Ti single atom + V_S(top) in free-standing 1T-HfS2 monolayer was studied in rev-vdW-DF2 on r²SCAN+rVV10 geometries (remark: the same calculation in r2SCAN+rVV10 missed its lab check; a site away from the opening is lower), where its binding energy (at its deepest site, against the free atom, positive if bound) equals 4.96 eV and its energy relative to an adatom on the pristine sheet (at its deepest site) equals -0.26 eV.

Within ωB97M-V//ωB97X-D3(BJ), the gas-phase dissociative electron attachment e⁻ + Ta(SiMe3)Cl4 → TaCl4 + SiMe3⁻ (remark: not checked against measurements) is found to have a thermochemical threshold energy at 0 K of 1.17 eV.

A complex of a substitutional Sn atom and a lattice vacancy in diamond cubic Si [Fd-3m] (spin-polarized, total moment 2 μB at charge state 0 and 1 μB at charge state -1) was studied in r²SCAN + one-dimensional multiphonon theory with HSE06 coupling (remark: it has rearranged away from the named sites; the spin is unsure; from an extrapolated curve; other routes probably dominate; such values missed their lab check badly, and real capture can be far faster), where its direct multiphonon capture cross-section at 300 K (hole capture at charge -1) equals 7.9e-24 cm².

Within LAK on r²SCAN geometries, a Zn atom (bonded to 4 O; 2.71 Å from the defect) at interstitial H (charge -1; as a hydroxyl; nearest metals Ga at 2.5 Å, Zn at 2.6 Å, Zn at 2.7 Å, In at 2.7 Å and Zn at 2.8 Å) in amorphous InGaZnO4 generated with a cooling rate of 270 K/ps (remark: such values missed their lab check; a learned potential made the glass; it may ionize in a larger cell; metals trap two of the electrons, and in HSE06 such forms are almost never as stable as charge +1; includes a lasting rearrangement of the glass) is found to have a quadrupole coupling C_Q of ⁶⁷Zn of 20.0 MHz.

Within LAK, oxygen vacancy in W(110)/a-HfO2/W(110) stack (4.1 angstrom from the electrode's outer atomic plane at interface no. 1, inside non-crystalline HfO2, bonding partners 4 Hf, 8.8×10¹³ per square centimetre) (remark: one site in one model; includes a wider rearrangement of the stack; only its sign was checked against measurements) is found to have a shift of the electron barrier (positive if the effective work function rises) of -0.30 eV.

Within r2SCAN meta-GGA, an O vacancy with added S near the interface of amorphous Al2O3 on amorphous In3GaZn2O8 (0.4 Å into the amorphous In3GaZn2O8 from interface 1) (remark: one site in one model; the glass itself may hold the carrier; includes a wider rearrangement of the stack; the same calculation in HSE06 missed its lab check) is found to have a transition level above valence band of amorphous In3GaZn2O8 (+2/0) of 0.98 eV.

Within rev-vdW-DF2, CH3CO_ads → CH2CO_ads + H_ads on silicon-terminated CoSi2(111) (remark: not checked against measurements) is found to have a reaction energy (each species adsorbed separately) of 0.16 eV.

An O atom (bonded to 2 In and 2 Zn at 1.98 to 2.18 Å) in amorphous indium-zinc oxide (1:3 In:Zn) (quenched sample no. 2, free of defects) was studied in r2SCAN meta-GGA (remark: such values missed their lab check; a learned potential made the glass), where its quadrupole coupling C_Q of ¹⁷O equals 3.23 MHz and its field-gradient asymmetry η equals 0.60.

the aqueous cleavage of the Si-Si bond of SiH2(OH)-SiH3 (a cluster model of silicon) by HF2⁻ (3 further explicit waters, etchant at 1 mol/L, associative path) was studied in ωB97M-V/C-PCM//B3LYP-D4 (remark: this method missed its lab check), where its Gibbs energy of the product complex relative to the separated reactants (25 °C) equals -111.5 kJ/mol.

the dissociation of GeHF2Cl into GeHFCl and F in the gas phase was studied in B2GP-PLYP-D3(BJ)//ωB97X-D3(BJ) (remark: not checked against measurements), where its bond dissociation energy at 0 K equals 5.38 eV.

The initial uptake of MoCl5 after the inhibitor (dimethylamino)trimethylsilane (100 Pa; a layer with a one-molecule gap in each cell wherever it stays) on bare Mo(110) versus amorphous Si3N4 with 4.3 F and 4.3 NH per nm² (precursor partial pressure 10 Pa) was studied in transition-state theory on r²SCAN+rVV10 (no better than guessing on published processes) (remark: this method missed its lab check on sticking probabilities; first steps on ideal surfaces, not a film's selectivity; one patch of a glass that a learned potential made; the limits are for a further step that takes 1 s or no time; the slab has a lower form; this approach missed its lab check on selectivity; uptake on Mo(110) may be too high), where its lower limit of log10 of the uptake rate on Mo(110) over that on fluorinated Si3N4 (250 °C) equals 0.5, its lower limit of log10 of the uptake rate on Mo(110) over that on fluorinated Si3N4 (400 °C) equals 1.3, its lower limit of log10 of the uptake rate on Mo(110) over that on fluorinated Si3N4 (550 °C) equals 1.8, its upper limit of log10 of the uptake rate on Mo(110) over that on fluorinated Si3N4 (250 °C) equals 3.7, its upper limit of log10 of the uptake rate on Mo(110) over that on fluorinated Si3N4 (400 °C) equals 3.8 and its upper limit of log10 of the uptake rate on Mo(110) over that on fluorinated Si3N4 (550 °C) equals 3.9.

wurtzite AlN with Gd on 8.33% of the cation sites ((0001) film at +3% biaxial strain, one quasi-random Al44Gd4N48 cell, lowest unconstrained path found for polarization reversal in 48 formula units) was studied in DFT-LDA (remark: not checked against measurements), where its switching barrier equals 62.1 meV per formula unit.